Task: estimate the r²SCAN+rVV10 result for Zr-substituted wurtzite ZnO (cation-site fraction 4.17%) with compensating cation vacancies (cation-site fraction 4.17%) (fully relaxed Zn44Zr2O48 supercell, one special quasi-random structure).
Answer: effective coordination number around Zn 4.0, mean bond length around Zn 1.965 Å, effective coordination number around Zr 4.0, mean bond length around Zr 1.987 Å, effective coordination number around O 3.8 and mean bond length around O 1.967 Å